Ca$_{4}$InGeN$_{2}$ [Amm2] was studied in r2SCAN, where its occupation n_4p per Ge atom equals 3.2, its normalized first moment of the occupied Ge 4p projected density of states about E$_{F}$ equals -1.93 eV, its occupation n_2p per N atom equals 4.8 and its normalized first moment of the occupied N 2p projected density of states about E$_{F}$ equals -1.28 eV.